{"formula": "TaNI4(a) + H(a) → TaNI3(a) + HI(a) on an ε-TaN(10-11) slab terminated by N atoms", "xc": "r2SCAN+rVV10//rev-vdW-DF2", "remark": "this method puts whole depositions too far uphill", "reaction energy (each species adsorbed separately) [eV]": 1.20}
{"formula": "In-Zn-O in the amorphous phase (In:Zn at. ratio 1:5)", "case": "Zn atom (bonded to 4 O; to 5 O without the defect; 3.05 Å from the defect) at interstitial H (charge +1; as a hydroxyl; nearest metals Zn at 2.2 Å, Zn at 2.4 Å, Zn at 2.6 Å, Zn at 2.7 Å and In at 2.8 Å)", "xc": "LAK on r2SCAN geometries", "remark": "such values missed their lab check; a learned potential made the glass; the sign means little, as η is near 1", "quadrupole coupling C_Q of ⁶⁷Zn [MHz]": -17.0}
{"formula": "rearranged a-Si3N4 slab with NH2 and NH species", "case": "one impact of a neutral 5 eV H atom, incident along the normal, aimed at a point 0.1 Å from the highest Si atom, on a line that passes 0.60 Å from H 0.7 Å above the top and 0.66 Å from N at the top, slab at 0 K", "xc": "r2SCAN+rVV10 on r2SCAN geometries", "remark": "not checked against measurements; a longer run might end differently; one trajectory, not a mean; a learned potential made the glass; too near zero to tell its sign", "lasting energy change (of the relaxed slab holding the H and whatever left it, at rest, over the untouched slab and the free projectile) [eV]": 0.04}
{"formula": "MnCl2 (10-14) surface", "case": "reaction Mn(OH)* + Cl* → Mn vacancy + MnCl(OH)(g) at a top Mn atom (originally bonded to 5 Cl), 1.58 nm² surface cell", "xc": "HSE06-D3(BJ)//r2SCAN+rVV10", "remark": "not checked against measurements", "desorption energy of the etch product [eV]": 3.48}
{"formula": "amorphous SiO2 with free OH (rearranged, 5.5 HF adsorbed per nm²)", "case": "removal of one surface atom as SiF4(g), 1.45 nm² surface cell", "xc": "rev-vdW-DF2//r2SCAN+rVV10", "remark": "not checked against measurements; a rebuilt layer, which a real surface needn't reach; an upper bound; one patch of a glass that a learned potential made", "removal energy (at the easiest site found, with any ligands taken from the surface) [eV]": 1.35}
{"formula": "Mo", "sg": "#229", "case": "Ni randomly substituted for Mo, concentration of 12.0 per 100 host sites", "xc": "r2SCAN on PBEsol geometries", "rough share of the projected density of states at the Fermi level (on Mo) [%]": 80, "rough share of the projected density of states at the Fermi level (on Ni) [%]": 20}
{"formula": "tetragonal TiSrO3", "sg": "#140", "case": "Ni(Ti) defect, charge -1, spin 1/2, about C1 symmetry, nucleus: O with 1 Ni at 1.90 Å, 1 Ti at 1.99 Å and 4 Sr at 2.65 to 2.77 Å, 1.9 Å from the atom with the most spin", "xc": "r2SCAN on HSE06 geometries", "remark": "some of the distortion may be the host's own", "quadrupole coupling eQVzz/h of ¹⁷O [MHz]": -6.17, "net spin on the atom (in its Voronoi cell) [electrons]": -0.028}
{"formula": "monoclinic HfO2", "sg": "#14", "case": "W(Hf)–H(i), net spin moment: 1 μB for charge +2, 2 μB for charge +1, metastable defect configuration for charge +1", "xc": "HISS", "remark": "the pair isn't bound at some charges; the host also self-traps holes; such barriers missed their lab check, and real ones can be far lower", "Marcus capture barrier (hole capture at charge +1) [eV]": 1.64}
{"formula": "amorphous In-Ga-Zn-O (In:Ga:Zn = 5:1:3)", "case": "O atom (bonded to 1 In, 1 Ga and 2 Zn at 1.85 to 2.17 Å) (the higher in coupling of 2 such), non-defective cell, melt-quench realization 5", "xc": "LAK on r2SCAN geometries", "remark": "such values missed their lab check; a learned potential made the glass", "quadrupole coupling C_Q of ¹⁷O [MHz]": -2.02}
{"formula": "amorphous In-Ga-Zn-O (In:Ga:Zn = 2:1:3)", "case": "Zn atom (bonded to 4 O; 3.70 Å from the defect) at an O vacancy (charge 0; the missing O was bonded to 2 In and 2 Zn; nearest metals In at 1.3 Å, Zn at 2.1 Å, In at 2.4 Å, Zn at 3.1 Å and Zn at 3.1 Å)", "xc": "LAK on r2SCAN geometries", "remark": "such values missed their lab check; a learned potential made the glass", "quadrupole coupling C_Q of ⁶⁷Zn [MHz]": 30.4}
{"formula": "VC", "sg": "#225", "case": "F(i) defect, ground-state site, kick-out geometry with F on the C site, F neighbors: 6 V and 4 C, matrix C shifted off-lattice", "xc": "r2SCAN", "remark": "run without spin, though r2SCAN would give the crystal moments; rough, from a coarse k-mesh", "relaxation volume [Å³]": 11.5}
{"formula": "HfZrO4", "sg": "Pc", "case": "Ga on Hf's site next to a vacancy of O, polar orthorhombic phase, Hf and Zr in alternate (001) planes, charge -3, on the O site with 2 Hf at 2.04 to 2.14 Å and 1 Zr at 2.17 Å, atom: Hf with 6 O at 2.06 to 2.40 Å and 1 Ga at 2.81 Å, 2.1 Å from the defect", "xc": "PBEsol ΔSCF on r2SCAN geometries", "remark": "such values missed their lab check, which had only other elements; the frozen core may make Hf's shifts 10 to 20% too large", "core-level Hf 4f binding-energy shift (relative to the perfect crystal) [eV]": -1.25}
{"formula": "4H-SiC", "sg": "#186", "case": "Al(Si)–V(Si), hk configuration on the Si sublattice, M = 1 μB (q = 0) and 2 μB (q = -1), metastable geometry in the 0 charge state", "xc": "HISS", "remark": "the same atoms are lower as another defect; may be a broken-symmetry spin state; the spin is unsure; the pair isn't bound at some charges; such values missed their lab check", "vertical emission energy if radiative (electron capture at charge 0) [eV]": 2.53, "vertical photoionization energy (electron release from charge -1) [eV]": 3.35, "vertical emission energy if radiative (hole capture at charge -1) [eV]": 0.33, "vertical photoionization energy (hole release from charge 0) [eV]": 1.15}
{"formula": "AlRu", "sg": "#221", "case": "cleavage fracture on (311) planes, interlayer spacing 0.45 Å at the cut, Ru termination on one face and Al on the other", "xc": "r2SCAN", "density of broken bonds [per nm²]": 74.6, "longitudinal elastic stiffness along the plane's normal [GPa]": 371}
{"formula": "clean (111) surface of palladium", "case": "Si atom (in SiH; bonded to H, and to 3 Pd of the surface) of reacted SiH2I2 (split into SiH (on Pd), H (on Pd) and 2 × I (on Pd)), coverage = 0.95/nm2", "xc": "RPBE ΔSCF on r2SCAN+rVV10 geometries", "remark": "its lab check passed, but had no case like this; other products may be lower", "core-level Si 2p3/2 binding energy (from the Fermi level, calibrated to one measured line) [eV]": 99.49}
{"formula": "SnF4 (001) surface", "case": "ligand transfer F* + SiCl3(CH3) → Cl* + SiFCl2(CH3), which hands Cl to a top Sn atom (originally bonded to 6 F), 1.65 nm² surface cell", "xc": "transition-state theory on RPBE//r2SCAN+rVV10", "remark": "r2SCAN+rVV10 missed its lab check on barriers", "log10 of the rate of crossing the barrier in s⁻¹ (from the gas at 1 Torr, per free site, 150 °C)": -19.5, "log10 of the rate of crossing the barrier in s⁻¹ (from the gas at 1 Torr, per free site, 250 °C)": -15.8, "log10 of the rate of crossing the barrier in s⁻¹ (from the gas at 1 Torr, per free site, 350 °C)": -13.2}
{"formula": "wurtzite BeO", "sg": "P63mc", "case": "vacancy of Be, net spin 2 μB at charge 0 and 1 μB at charge -1", "xc": "HISS", "remark": "the carrier changes its orbital on the way; from an extrapolated curve; such barriers missed their lab check, and real ones can be far lower", "classical capture barrier from the configuration-coordinate curves (hole capture at charge -1) [eV]": 0.27}
{"formula": "sinoite (Si2N2O)", "case": "Sc(Si) defect, overall spin moment 2 μB when the defect charge is +1, 1 μB when it is 0", "xc": "HISS", "remark": "from an extrapolated curve; such values missed their lab check", "relaxation energy (charge +1, from the geometry of charge 0) [eV]": 1.04, "Huang Rhys factor (charge +1, from the geometry of charge 0)": 14}
{"formula": "HI/Rh(111) precovered with hfac at a density of 1.3 nm⁻²", "case": "1.57 nm² cell, hfac: hexafluoroacetylacetonate", "xc": "rev-vdW-DF2", "remark": "this method missed its lab check on clean surfaces", "adsorption energy (negative if bound) [eV]": -1.00}
{"formula": "elementary step HCHO* → HCO* + H* over Ru(0001) in the presence of 1.3 adsorbed PhEt molecules per nm²", "case": "1.59 nm² cell, PhEt: ethylbenzene", "xc": "rev-vdW-DF2", "remark": "not checked against measurements; an adsorbed state may be short-lived", "reaction energy (each species adsorbed separately) [eV]": -0.44}
{"formula": "hafnon (HfSiO4)", "case": "N(O) defect, net spin moment: 2 μB for charge +3, 1 μB for charge +2, metastable defect configuration for charge +2", "xc": "DD-r2SCAN", "remark": "one charge is never the lowest (negative U); the same atoms are lower as another defect; the spin is unsure; such values missed their lab check", "vertical emission energy if radiative (electron capture at charge +3) [eV]": 4.06, "vertical photoionization energy (electron release from charge +2) [eV]": 7.97, "vertical emission energy if radiative (hole capture at charge +2) [eV]": 0.62, "vertical photoionization energy (hole release from charge +3) [eV]": 4.53}
{"formula": "corundum-type Ga2O3", "case": "Si(O) defect", "xc": "r2SCAN", "remark": "may be far off, from a poor partition", "Bader charge of the Si atom (defect charge +4) [e]": 3.32}
{"formula": "N vacancy plus Cl close to the interface between SiO2 and a polar face of GaN", "case": "1.3 Å deep in GaN, interface 1, Ga-face (0001) GaN/SiO2", "xc": "TASK", "remark": "one site in one model; the same calculation in HSE06 missed its lab check", "transition level above valence band of GaN (+2/+1) [eV]": 1.48, "transition level above valence band of GaN (+1/0) [eV]": 2.43}
{"formula": "hydroxylated m-ZrO2(-111) at a bridging OH coverage of 4.5 nm⁻²", "case": "C atom (in C16H41HfN4; bonded to 3 H and C; one of 8 alike) of reacted Hf(NEt2)4 (turned into C16H41HfN4 (with H from the slab, on O)), coverage = 0.56/nm2", "xc": "HSE06 ΔSCF on r2SCAN+rVV10 geometries", "remark": "its lab check passed, but had no case like this; other products may be lower", "core-level C 1s binding energy (from the vacuum level of the adsorbate-free surface, calibrated to one measured line) [eV]": 289.68}